Simulation summary

SrCa2Zn9 (R-3m) by SG4 -> E_form -0.22 eV atom⁻¹
Ca3PdZn8 (#12) by PBEsol (remark: doubtful: it relaxed to a cell whose proportions differ from the given one's by over 8%) -> E_form -0.35 eV atom⁻¹
MgLa2Co2 (#127) by rVV10 (remark: doubtful: it includes the strain energy of another functional's geometry) -> E_form -0.06 eV atom⁻¹
Al5InGa2Te2Se6 (Pm) by SCAN+rVV10 (remark: doubtful: it includes the strain energy of another functional's geometry) -> E_form -0.61 eV atom⁻¹
Pb4S3Se (#11) by r²SCAN -> E_form -0.68 eV atom⁻¹
Fe3Co8Pd2 (#12) by SevenNet-0 (machine-learned potential) -> E_form 0.02 eV atom⁻¹
Cs2Cd2Br5Cl (I4/mmm) by PBEsol -> E_form -1.41 eV atom⁻¹
In2GaP2Sb (#8) by PBEsol -> E_form -0.16 eV atom⁻¹
BaMgAu (#189) by r²SCAN -> E_form -0.57 eV atom⁻¹
Zr2AlSi2 (#15) by r²SCAN -> E_form -0.78 eV atom⁻¹
Na2CdCl4 (#65) by LDA -> E_form -1.68 eV atom⁻¹
Pt4Ag2SeS5 (#8) by PET-OMat-S+D3(BJ) (machine-learned potential) -> E_form -0.37 eV atom⁻¹
SrMgAg2In2 (#164) by WC (remark: doubtful: it includes the strain energy of another functional's geometry) -> E_form -0.31 eV atom⁻¹
La5Ga4Al (#123) by HSE06 (remark: doubtful: it includes the strain energy of another functional's geometry) -> E_form -0.60 eV atom⁻¹
Sc2InAlN4 (#99) by PET-OMat-S (machine-learned potential) -> E_form -1.12 eV atom⁻¹
Ag4Pd2InSb (#71) by PBEsol -> E_form -0.13 eV atom⁻¹
Co3Si (#63) by PET-OMat-S (machine-learned potential) -> E_form -0.33 eV atom⁻¹
Li2Ta5NbO16 (#7) by PBEsol -> E_form -2.82 eV atom⁻¹
Ta5WRu6 (#71) by r²SCAN -> E_form -0.37 eV atom⁻¹
Mg12Zn2In3Ga (#174) by LDA -> E_form -0.12 eV atom⁻¹
La2Y6Ag3Au (#107) by PBEsol -> E_form -0.30 eV atom⁻¹
Ti2OsRu3Si2 (#224) by PET-OMAD-S (machine-learned potential) -> E_form -0.86 eV atom⁻¹
PdPtAuZn (I4/mmm) by PET-OMat-S (machine-learned potential) -> E_form -0.33 eV atom⁻¹
Sc3Pd12In (#123) by TM (remark: doubtful: it includes the strain energy of another functional's geometry) -> E_form -0.72 eV atom⁻¹
sodium hexachlorozirconate (Na2ZrCl6) (#148) by r2SCAN+D3(BJ)-ATM -> E_form -2.17 eV atom⁻¹; vs experiment: Na2ZrCl6 (P-3m1): formation enthalpy -1835 kJ/mol (298 K)
In2Ga2S3Se3 (#146) by N12 -> E_form -0.39 eV atom⁻¹
BaSc2HfO6 (Pmc21) by LDA (remark: doubtful: it includes the strain energy of another functional's geometry) -> E_form -3.67 eV atom⁻¹
Ru3CoRh2Al6 (#65) by AM05 -> E_form -0.78 eV atom⁻¹
TiNbFe4 (P-3m1) by r²SCAN (remark: doubtful: it includes the strain energy of another functional's geometry) -> E_form -0.02 eV atom⁻¹
Sn4Ge6S2TeSe7 (#6) by optB86b-vdW -> E_form -0.37 eV atom⁻¹
Mo2CSi (#187) by LDA (remark: doubtful: it includes the strain energy of another functional's geometry) -> E_form -0.16 eV atom⁻¹
Ca3FeN3 (#63) by r²SCAN -> E_form -0.93 eV atom⁻¹